Within r²SCAN, a dangling bond of Si3≡Si• type near the Si(001)/Al2O3 interface (0.5 Å into the Si from interface 2, the lower (001) face of Si against Al2O3, total charge -1, reaction: Si-H + H in a bond of the channel → bare Si + H2) (remark: one path at one site in one model; the bonds that change differ from those named; the same calculation in HSE06 missed its lab check) is found to have an energy of the initial state relative to the neutral dangling bond alone, H2 in the gas and an electron at the conduction edge of Si of -0.15 eV, an energy of the transition state relative to the neutral dangling bond alone, H2 in the gas and an electron at the conduction edge of Si of 0.87 eV and an energy of the final state relative to the neutral dangling bond alone, H2 in the gas and an electron at the conduction edge of Si of -0.17 eV.